Q: What does PBEsol ΔSCF on r²SCAN+rVV10 geometries give for a surface Hf atom (bonded to 4 O and 2 F, and to O of the adsorbate; 3.4 Å below the adsorbate-free surface's top heavy atom) beside reacted MoO2Cl2 (split into ClMoO2 (on Hf and O) and Cl (on Hf)) on amorphous HfO2 surface with F at an areal density of 6.7 atoms/nm² (adsorbate coverage of 0.84 per nm²) (remark: its lab check passed, but had no case like this; one small patch, and a learned potential made the glass; the surface is metastable, as it has a lower form; other products may be lower; less sure for a transition metal in a compound)?
A: The Hf 4f7/2 binding energy shift relative to the substrate peak is 0.78 eV.

Q: What does PBEsol ΔSCF on r²SCAN+rVV10 geometries give for a Hf atom (in Cl2Hf; bonded to 2 Cl, and to 4 N of the surface) of the adsorbed product of the step N-H* + N-HfCl3* → (N)2HfCl2* + HCl (earlier: HfCl4 binds at N-H and loses Cl as HCl) on β-Si3N4(0001) with 6.0 NH2 and 6.0 NH per nm² (coverage 0.67 per nm²) (remark: not checked against measurements; the product may have lower forms; less sure for a transition metal in a compound)?
A: The Hf 4f7/2 core-level shift with respect to Hf bound to 4 Cl atoms in gaseous HfCl4 is -4.17 eV.

Task: estimate the HSE06 ΔSCF on r²SCAN+rVV10 geometries result for a Hf atom (in C9H24HfN3; bonded to 3 N, and to 2 O of the surface) of the adsorbed product of the step O-H* + Hf(NEtMe)4 → O-Hf(NEtMe)3* + HNEtMe on monoclinic ZrO2(-111) hydroxylated to 4.5 bridged OH groups/nm² (adsorbate coverage of 0.75 per nm²) (remark: not checked against measurements; the product may have lower forms; less sure for a transition metal in a compound).
Answer: Hf 4f7/2 binding energy shift relative to Hf bonded to 4 N in gas-phase Hf(NEtMe)4 -0.05 eV

Q: What does PBEsol ΔSCF on r²SCAN+rVV10 geometries give for a Hf atom (in CH4Cl2HfN; bonded to N and 2 Cl, and to 2 O of the surface) of the adsorbed product of the step O-HfCl3* + MeNH2 → O-HfCl2(NHMe)* + HCl (earlier: HfCl4 binds at O-H and loses Cl as HCl) on (101) surface of α-cristobalite SiO2 with a single-silanol density of 4.9 nm⁻² (adsorbate coverage of 0.61 per nm²) (remark: not checked against measurements; the product may have lower forms; less sure for a transition metal in a compound)?
A: The Hf 4f7/2 core-level shift with respect to Hf bound to 4 Cl atoms in gaseous HfCl4 is -1.42 eV.

Task: estimate the HSE06 ΔSCF on r²SCAN+rVV10 geometries result for a Hf atom (in C9H17HfN2; bonded to 2 N and 5 C, and to Si of the surface) of the adsorbed product of the step Si-H* + HfCp(NMe2)3 → Si-Hf(C5H5)(NMe2)2* + HNMe2 on Si(100)-(2×1), with one H on each dimer atom (coverage 0.85 per nm²) (remark: not checked against measurements; the product may have lower forms; less sure for a transition metal in a compound).
Answer: Hf 4f7/2 core-level shift relative to Hf bonded to 3 N and 5 C in gas-phase HfCp(NMe2)3 -0.13 eV

Task: estimate the r²SCAN ΔSCF on r²SCAN+rVV10 geometries result for a Hf atom (in C9H24HfN3; bonded to 3 N, and to O of the surface) of the adsorbed product of the step O-H* + Hf(NEtMe)4 → O-Hf(NEtMe)3* + HNEtMe on (OH + H)/Ge(100)-(2×1) (one pair per dimer, all OH on one side of the row) (adsorbate coverage of 0.78 per nm²) (remark: not checked against measurements; the product may have lower forms; less sure for a transition metal in a compound).
Answer: Hf 4f7/2 binding energy shift relative to Hf bonded to 4 N in gas-phase Hf(NEtMe)4 -0.18 eV, initial-state part of the Hf 4f7/2 shift (relative to Hf bonded to 4 N in gaseous Hf(NEtMe)4) 0.84 eV and final-state (screening) part of the Hf 4f7/2 shift (relative to Hf bonded to 4 N in gaseous Hf(NEtMe)4) -1.02 eV

Task: estimate the HSE06 ΔSCF on r²SCAN+rVV10 geometries result for a Hf atom (in C6H18HfN3; bonded to 3 N, and to 2 N of the surface) of the adsorbed product of the step N-H* + Hf(NMe2)4 → N-Hf(NMe2)3* + HNMe2 on AlN(10-10) with one NH2 adsorbed at each top-layer Al site and one H at each top-layer N site (adsorbate coverage of 1.08 per nm²) (remark: not checked against measurements; the product may have lower forms; less sure for a transition metal in a compound).
Answer: ΔE_b(Hf 4f7/2) with respect to Hf with 4 N nearest neighbors in gaseous Hf[N(CH3)2]4 -1.18 eV